DFT results

According to r²SCAN+rVV10, PbSbO₂I [Cmcm, no. 63] (remark: doubtful) has a hole mass (harmonic mean over directions) of 0.867 m_e.
According to r²SCAN+rVV10, Na₂PdH₆ [Fm3̄m, no. 225] has a hole mass (harmonic mean over directions) of 0.960 m_e.
At the GGA-PBEsol level, Bi₂InO₄F [C2/m, no. 12] shows a hole mass (harmonic mean over directions) of 1.277 m_e, a shear modulus (Hill average) of 27.40 GPa, a Young's modulus (Hill average) of 75.53 GPa, a Poisson's ratio (Hill average) of 0.378 and a longitudinal speed of sound in a polycrystal of 3.902 km/s.
At the r²SCAN level, ZnWN₂ [P6₃/mmc, no. 194] shows a hole mass (harmonic mean over directions) of 0.647 m_e.
At the GGA-PBEsol level, Zr₂TiPd₃GeSi₂ [Imm2, no. 44] shows a hole mass (harmonic mean over directions) of 0.685 m_e, a median energy of the optical transitions of 2.702 eV and an energy of mixing from Ti3Pd3GeSi2 and Zr3Pd3GeSi2 in the Imm2 structure of 8.790 meV/atom.
According to PBEsol+D3(BJ), K2SBrCl5 [I4mm] has a hole mass (harmonic mean over directions) of 1.400 m_e and an energy of mixing from K2SCl6 and K2SBr6 in the Fm-3m structure of 4.918 meV/atom.
According to r²SCAN, MgHgZn₂Te₄ [P3m1, no. 156] has a hole mass (harmonic mean over directions) of 0.245 m_e.
At the SG4 level, Rb₃TcO₄ [I4̄2m, no. 121] (remark: doubtful) shows a hole mass (harmonic mean over directions) of 5.460 m_e.
According to SCAN+rVV10, Rb4CdP2 [R-3m] has a hole mass (harmonic mean over directions) of 2.092 m_e.
According to r²SCAN, AgCd₂AlTe₄ [I4̄2m, no. 121] has a hole mass (harmonic mean over directions) of 0.328 m_e, a shear modulus (Hill average) of 15.64 GPa, a Young's modulus (Hill average) of 41.90 GPa, an elastic constant C11 of 57.12 GPa, an elastic constant C12 of 36.37 GPa and an elastic constant C13 of 37.49 GPa.
At the mBJ level, Ag₂AlGaSSe₃ [P1, no. 1] (remark: doubtful) shows a hole mass (harmonic mean over directions) of 0.788 m_e.
According to r²SCAN, Sb4SiSe4S4 [Imm2] (remark: doubtful) has a hole mass (harmonic mean over directions) of 0.574 m_e.
At the r²SCAN level, CuAg₃Cd₂Si₂Te₈ [C2, no. 5] shows a hole mass (harmonic mean over directions) of 0.206 m_e and an energy of mixing from Cu2CdSiTe4 and Ag2CdSiTe4 in the I-42m structure of 3.219 meV/atom.
At the MVS level, SrPbScBiO₆ [R3, no. 146] shows a hole mass (harmonic mean over directions) of 1.429 m_e.
At the r²SCAN+D3(BJ) level, an atomically thin sheet of TiGeTe₄ [Cmc2₁, no. 36] (number of layers: 1) shows a hole mass (harmonic mean over directions) of 0.214 m_e.
At the r²SCAN+D3(BJ) level, SiSTe [P2₁/c, no. 14] shows a hole mass (harmonic mean over directions) of 1.427 m_e and a median energy of the optical transitions of 5.617 eV.